First-principles data

Task: estimate the PBE0-D3(BJ) result for the gas-phase reaction SbCl3(NCMe) → SbCl3 + MeCN (NCMe: acetonitrile) (remark: not checked against measurements; a ligand is only loosely held).
Answer: bond dissociation enthalpy at 298 K 30.0 kJ mol⁻¹ and entropy of reaction, ΔS<sub>rxn</sub> (T = 298 K, P = 1 bar) 117 J/(mol K)

Q: What does r²SCAN+rVV10 give for a free-standing α-Al<sub>2</sub>O<sub>3</sub>(0001) slab (corundum, R-3c) with 8 cation layers (Miller indices referred to a 4.8 × 4.8 × 13.0 Å cell, under -2% biaxial strain, clean surfaces) (remark: not checked against measurements)?
A: The mean bond length of surface oxygen with 3 cation neighbours is 1.78 Å and the mean QTAIM charge of surface O with 3 nearest-neighbour cations is -1.65 e.

Q: What does B3LYP-D4/C-PCM give for the third intermediate in the aqueous cleavage of the Si-Ge bond of Si(GeH3)2(OH)-GeH3 (a cluster model of SiGe) by HF2⁻ (3 further explicit waters, etchant at 1 mol/L, associative path; at this point: with the bond broken and a new group on the center)?
A: The r(Si–Ge_leaving) is 4.521 Å, the silicon–fluorine distance in the new bond is 1.646 Å and the ∠(new ligand–central atom–leaving group) is 61 deg.

Q: What does rev-vdW-DF2//r²SCAN+rVV10 give for the reaction GeH4(g) → GeH3* + H* (dissociative adsorption; GeH3 goes to the Ga atom and H to the Si atom) at the two atoms of one dimer (bare Si and bare Ga) on unpassivated, adsorbate-free Si(001) surface, 2×1 (lateral cell area of 2.36 nm²) (remark: r2SCAN+rVV10 missed its lab check on barriers)?
A: The energy barrier measured from the adsorbed state is 0.50 eV, the apparent barrier referenced to separated reactants is 0.15 eV, the reverse barrier is 1.64 eV and the overall kinetic barrier (largest cumulative energy climb between any state and a later one) is 0.50 eV.